Calculated properties

Q: What does GGA-PBEsol give for GeSiO4 (space group Cm) (Cm chemical order, 50% hetero-pairs)?
A: The energy relative to the Cm ordering with 75% unlike pairs is -0.808 meV atom⁻¹.